Q: What does RPBE give for the Σ9 (221)[1-10] symmetric tilt CSL boundary in a bicrystal of CsCl-type NiAl with nitrogen in interstitial boundary sites (GB solute coverage = 1.35 atoms nm⁻²) (remark: not checked against measurements; a lower structure may exist)?
A: The lowest segregation energy relative to the same kind of site in bulk NiAl (negative if bound) is -1.21 eV.